- amorphous SiO2 of ordinary density, built by bond switching, one H2 molecule, at one cell's bottleneck, centred 2.37 Å from the nearest atom of the undisturbed glass, closest contact H to O 2.23 Å: r2SCAN on r2SCAN+rVV10 geometries (remark: the same calculation in r2SCAN+rVV10 missed its lab check on average over such films; the glass is a bond-switching model; what the saddle joins is unconfirmed) energy barrier for permeation from the gas phase to the highest saddle point on the most favourable path through the glass 0.23 eV, activation energy for diffusion, from the most stable site to the top of the easiest path through the glass 0.26 eV
- organosilicate glass (SiCOH) with CH3/Si = 2/3 (Si27C18O45H54 model), one CH4 molecule, at one supercell's bottleneck, with a closest H–H contact of 2.03 Å and its centre 1.69 Å from the nearest atom of the empty host: rev-vdW-DF2 on r2SCAN+rVV10 geometries (remark: not checked against measurements; the glass is a bond-switching model) energy barrier for permeation from the gas phase to the highest saddle point on the most favourable path through the glass 0.64 eV, activation energy for diffusion, from the most stable site to the top of the easiest path through the glass 0.80 eV